Simulation summary

formula	space group	theory	result
rhombohedral NiCu6	#166	r²SCAN	mean Bader charge (Ni) -0.07 e; mean Bader charge (Cu) 0.01 e
tetragonal LaYAu4	#123	r²SCAN	interband ε2 (0.5 eV) 26; interband ε2 (0.75 eV) 18; interband ε2 (1 eV) 19; interband ε2 (1.25 eV) 24; interband ε2 (1.5 eV) 21; interband ε2 (2 eV) 14
orthorhombic Ni7Zn2Ga3	#69	r²SCAN	absorption of a small sphere in water (400 to 700 nm) 23 μm²/μm³; absorption of a small sphere in water (700 to 1350 nm) 4.9 μm²/μm³
La2Pt4Al3	Cmce	r²SCAN	width of hyperbolic range 0.00 eV; mean interband ε2 from 800 to 2500 nm 46
C8H16MnN6O8	P21/c	r2SCAN+rVV10	electrons per atom (filled shells, Mn 3d) 5.2; band centre from the valence band top (filled shells, Mn 3d) -1.57 eV; electrons per atom (filled shells, C 2p) 2.4; band centre from the valence band top (filled shells, C 2p) -6.56 eV; electrons per atom (filled shells, O 2p) 5.0; band centre from the valence band top (filled shells, O 2p) -5.37 eV
monoclinic TiV3O9	#9	r2SCAN+U	magnetic moment 0.08 μB per atom
monoclinic Ba2AgBi2	#12	r2SCAN+rVV10	colour CIELAB (L*) 73; colour CIELAB (a*) -1; colour CIELAB (b*) 4; colour CIELAB (C*) 4
tetragonal La2AgGa7	#115	r²SCAN	formation energy -0.57 eV per atom
RaH2	P63/mmc	r²SCAN	electron effective mass 0.36 electron masses
orthorhombic Hf3TiIn	#63	r²SCAN	formation energy -0.10 eV per atom
monoclinic CoCr2Se3S	#8	r²SCAN	electron density of states mass 10 m_e; effective density of conduction states at 300 K 8.1e+20 per cm³; distance to the next conduction band of its spin 0.36 eV; hole mass 0.90 m_e; hole density of states mass 1.7 m_e; effective density of valence states at 300 K 5.4e+19 per cm³
rhombohedral Er7IrI12	#148	r2SCAN+rVV10 shifted to the HSE06 gap	refractive index at long wavelengths 2.64; electronic permittivity 6.97; refractive index at 589 nm 2.93; birefringence at long wavelengths 0.214; birefringence at 589 nm 0.649; onset of direct absorption at 1 per μm 0.86 eV
monoclinic Rb2TlUCl8	#10	r2SCAN+U shifted to the HSE06 gap	refractive index at long wavelengths 1.72; electronic permittivity 2.96; refractive index at 589 nm 1.81; birefringence at long wavelengths 0.085; birefringence at 589 nm 0.099; onset of direct absorption at 1 per μm 1.47 eV
monoclinic Tl3UNp2S6	#12	r2SCAN+rVV10	other spins edge below the valence band top 1.74 eV; other spins edge above the conduction band bottom 0.26 eV
triclinic RbTlCoO3	#2	r2SCAN+U	energy above hull 94 meV/atom; density 6.16 g/cm³; formation energy with spin-orbit coupling -1.119 eV/atom
Mg2Al4Si5O18	P1	r²SCAN	electron density of states mass 0.51 m_e; effective density of conduction states at 300 K 9.1e+18 per cm³; distance to the next conduction band 1.69 eV; hole mass 5.6 m_e; hole density of states mass 6.5 m_e; effective density of valence states at 300 K 4.1e+20 per cm³
orthorhombic Sr4Au3In	#25	r²SCAN	field gradient Vzz (In) 9.51 ×10²¹ V/m²; field gradient's asymmetry (In) 0.03; quadrupole coupling size (In) 178 MHz; highest NQR line (In) 29.6 MHz
tetragonal LaNiIrGe2	#129	r²SCAN	calculated band gap 0.00 eV
orthorhombic Sc4Co3Ir	#47	r2SCAN + SOC	magnetic anisotropy constant 3.03 MJ/m³; magnetic anisotropy energy 0.80 meV per magnetic atom
triclinic SrOsF6	#2	HSE06	calculated band gap 2.42 eV
tetragonal ordered YCu2In0.5Ga1.5	#115	r²SCAN	calculated band gap 0.00 eV
monoclinic C7H2Cl3N	#14	r²SCAN	r2SCAN gap without the coupling 3.59 eV
tetragonal Ca2RhAg	#123	r²SCAN	field gradient Vzz (Ag) 1.98 ×10²¹ V/m²; field gradient's asymmetry (Ag) 0.00
monoclinic BaPd2Ga2	#14	r²SCAN	mean Bader charge (Ba) 1.32 e; mean Bader charge (Pd) -0.82 e; mean Bader charge (Ga) 0.16 e